Computed values

- zeta′-Au5Sn: r²SCAN + Boltzmann transport with electron-phonon scattering (remark: this method missed its lab check) ρa(295 K), phonon-limited 15.1 micro-ohm cm, electrical resistivity due to phonon scattering at 295 K, current along c 18.9 micro-ohm cm, phonon-limited electrical resistivity at 295 K from the direction-averaged conductivity 16.2 micro-ohm cm, carrier mean free path of the electrons at 295 K, as the ρλ product over the electron-phonon resistivity 7.55 nm
- anatase TiO2 [I41/amd], interstitial Pt: G₀W₀@r²SCAN + r²SCAN relaxation energies (remark: a lower state may be missing; spin-orbit coupling matters here, and is left out; less sure for a partly filled d or f shell; an unsure finite-size correction; the host's gap is unsure; not converged with the cell's size; not checked against measurements) (2+/4+) CTL above the VBM 1.69 eV
- a shorted capacitor of tetragonal (P4mm) BaTiO3 (001) between SrO-ended SrRuO3(001) electrodes, 17 cation planes thick, ending in TiO2, at -2.2% biaxial strain, cubic perovskite SrRuO3 strained to fit the film, abrupt single-domain model: r²SCAN+rVV10 (remark: not checked against measurements; sensitive to spin; a band edge is near the Fermi level in r2SCAN+rVV10, so carriers may spill into the film) E⊥ in the film (normal to the film plane, negative if opposing P) -3.9 MV/cm
- step in which adsorbed Al(CH3)3I and adsorbed TiI3 react to give adsorbed Al(CH3)2I and adsorbed Ti(CH3)I3 on Al-terminated Al3Ti(110): optB88-vdW//rev-vdW-DF2 (remark: the same calculation in rev-vdW-DF2 missed its lab check; only an estimate, as no saddle converged) E_act vs. separately adsorbed reactants 0.48 eV
- L12 Pd3Sn: r²SCAN + Boltzmann transport with electron-phonon scattering (remark: this method missed its lab check on Hall coefficients for a constant mean free path) weak-field ordinary Hall coefficient at 295 K 59.7 ×10⁻¹⁰ m³/C, phonon-limited Hall mobility μH at 295 K 250 cm2/V·s
- ordered Hf0.5Zr0.5O2 [#7], Pt_i, an ordered alloy, in the lowest form on its migration path: HSE06 (remark: a rival form or path lies close; not checked against measurements) minimum principal component of the elastic dipole tensor for q = 0 (positive = expansive) 23.2 eV, intermediate eigenvalue of the elastic dipole tensor in charge state 0 (positive for lattice expansion) 30.4 eV, maximum eigenvalue of the elastic dipole tensor Pij for q = 0 (positive = expansive) 36.0 eV
- B3Mo3Ni [#63], r2SCAN structure, axes a < b < c: r²SCAN + spin-orbit coupling + Boltzmann transport with a constant relaxation time (remark: the same calculation in r2SCAN missed its lab check on Hall coefficients for a constant mean free path) ordinary low-field Hall coefficient RH for B ∥ a at 295 K (negative for electrons) -2.92 ×10⁻¹⁰ m³/C, ordinary Hall effect (OHE) coefficient in a weak b-axis magnetic field at 295 K (negative for electrons) -1.68 ×10⁻¹⁰ m³/C, ordinary Hall resistivity per unit field ρH/B at 295 K for weak B along c (negative for electron-like conduction) -4.43 ×10⁻¹⁰ m³/C, directional mean of the ordinary Hall coefficient for ωcτ ≪ 1 at 295 K (RH < 0 for electrons) -3.01 ×10⁻¹⁰ m³/C
- the gas-phase reaction [GaH2(OiPr)]2 → 2 GaH2(OiPr): ωB97M-V//PBE0-D3(BJ) (remark: not checked against measurements) reaction enthalpy for dissociation at 298 K 194.6 kJ mol⁻¹, ΔGr at 298 K and 1 bar 132 kJ mol⁻¹, ΔGr at 500 K and 1 bar 88 kJ mol⁻¹, ΔGr at 700 K and 1 bar 44 kJ mol⁻¹
- ZrN (zirconium(III) nitride) [#225], freestanding (111) thin film (t = 0.66 nm), 5 atomic layers, both faces Zr-terminated, 300 K, current along [10-1]: RPBE on rescaled r²SCAN geometries (remark: not checked against measurements) ballistic conductance per unit width at E − EF = -0.2 eV 5.48 G₀/nm, ballistic conductance per unit width at E − EF = -0.1 eV 5.76 G₀/nm, ballistic conductance per unit width at E − EF = +0.1 eV 3.65 G₀/nm, ballistic conductance per unit width at E − EF = +0.2 eV 4.62 G₀/nm
- clean NiAl(110), reaction MoO2Cl2 → MoOCl2* + O*, 0.92 nm² cell: optB88-vdW//r²SCAN+rVV10 (remark: r2SCAN+rVV10 missed its lab check on barriers; other bonds change too) ETS − E(separated reactants) -1.80 eV
- otherwise H-covered Si(001)-2×1, reaction SiH2CH3* + H* → SiH2* + CH4(g) (elimination from an adsorbed fragment; the group's CH3 leaves with the other site's H) at neighbouring atoms of two dimers in one row (Ge-SiH2CH3 and Ge-H), 2.36 nm² cell: rev-vdW-DF2//r²SCAN+rVV10 (remark: not checked against measurements; the path's product lies well above the lowest) reaction energy to the separated products 1.87 eV, reaction energy to the adsorbed products, before desorption 1.73 eV, energy cost of desorbing the gaseous product from the surface 0.14 eV
- amorphous InGaZnO4, H on metal at an O vacancy holding one H (charge -1; with two electrons trapped on metals): HSE06 on r²SCAN geometries (remark: such values missed their lab check, which had only other elements; a learned potential made the glass; some sites may ionize in a larger cell; some sites aren't minima in HSE06; some sites include a lasting rearrangement of the glass; most sites are probably less stable than at charge +1) size of the quadrupole coupling C_Q of ²H (mean over the 7 sites where it's bonded to 2 In) 0.063 MHz, size of the quadrupole coupling C_Q of ²H (mean over the 6 sites where it's bonded to 1 In and 1 Ga) 0.075 MHz, size of the quadrupole coupling C_Q of ²H (mean over the 9 sites where it's bonded to 1 In and 1 Zn) 0.060 MHz, size of the quadrupole coupling C_Q of ²H (mean over the 4 sites where it's bonded to 2 Zn) 0.062 MHz
- amorphous In-Zn-O with In:Zn = 1:5, O atom (bonded to 3 In and 1 Zn; 3.91 Å from the defect) at interstitial H (charge -1; as a hydroxyl; nearest metals Zn at 2.3 Å, Zn at 2.3 Å, In at 2.5 Å, Zn at 2.6 Å and Zn at 2.6 Å): LAK on r²SCAN geometries (remark: such values missed their lab check; a learned potential made the glass; it may ionize in a larger cell; metals trap two of the electrons, and in HSE06 such forms are almost never as stable as charge +1; includes a lasting rearrangement of the glass) nuclear quadrupole coupling constant C_Q of ¹⁷O 3.26 MHz
- the third transition state in the aqueous cleavage of the Si-O bond of Si(OSiH3)F2-OSiH3 (a cluster model of SiO2) by water, 3 further explicit waters, in pure water, associative path; at this point: H transfer: B3LYP-D4/C-PCM internuclear distance of the scissile Si–O bond to the leaving group 1.816 angstrom, unsigned wavenumber of the imaginary mode 484 cm⁻¹
- Al3Lu [#221], Cl_i: PBEsol + defect scattering theory (remark: not checked against measurements; a host atom left its site as it relaxed) dilute-limit defect resistivity per at.% 31.2 μΩ cm per at.%
- amorphous SiO2 with 4.1×10¹⁴ F atoms/cm², ligand transfer F* + Al(CH3)3 → CH3* + AlF(CH3)2, which hands CH3 to a top Si atom (originally bonded to 3 O and 1 F), 1.45 nm² cell: ωB97M-V//r²SCAN+rVV10 (remark: r2SCAN+rVV10 missed its lab check on barriers; one patch of a glass that a learned potential made) reaction barrier with respect to the adsorbed reactant 0.91 eV, transition-state energy vs. reactants at infinite separation 0.25 eV, reverse activation energy from the adsorbed products 1.65 eV, overall barrier height with desorption, max(Ej − Ei) for state j after state i 0.91 eV